the reaction MoOCl4* → MoOCl3* + Cl* on Mo(110) precovered with 10.7 O per nm², 1.12 nm² cell by optB88-vdW//rev-vdW-DF2 (remark: the same calculation in rev-vdW-DF2 missed its lab check on clean surfaces' barriers; the layer has a lower arrangement that the search missed; the barrier may be far too high, as the path may not begin at the reactant's lowest pose; the layer rearranges into a higher form than its reference, and a lower one may exist; a lower path, on which other bonds change too, may exist; the clean surface's value is doubtful) → change in apparent activation energy relative to the clean surface, both measured from the gas phase 3.56 eV
reaction Ru(dmbd)(CO)3* → Ru(CH3C(CH)C(CH2)CH3)(CO)3* + H* on Ru(0001) precovered with 5.0 O per nm², 1.59 nm² cell, dmbd: 2,3-dimethylbutadiene by optB88-vdW//rev-vdW-DF2 (remark: the same calculation in rev-vdW-DF2 missed its lab check on clean surfaces' barriers; it binds differently on the clean surface) → change in apparent activation energy relative to the clean surface, both measured from the gas phase 1.44 eV